Crystal	Symmetry	Functional	Result
rhombohedral Al1 Ga1 O3	R3c	PET-OMat-S (machine-learned potential)	isotropic average of the lattice thermal conductivity tensor at 300 K 13.31 W/m-K; lattice thermal conductivity perpendicular to the c axis at 300 K 12.34 W/m-K; κ<sub>L</sub>,c(300 K) 15.25 W/m-K; direction-averaged lattice contribution to the thermal conductivity at 300 K with every element isotopically pure 13.41 W/m-K
monoclinic F6 Pt1 Tl1	C2/m	optB88-vdW	lowest optical-branch frequency at the BZ center (negative for an imaginary mode) -70.57 cm-1
tetragonal Br2 Cl4 Rb2 Ti1	I4/mmm	HSE06	volume 31.0 Å^3/atom
rhombohedral Bi1 Ga1 S6 Sb2	R3m	SevenNet-l3i5+D3(BJ) (machine-learned potential)	volume 22.3 Å^3/atom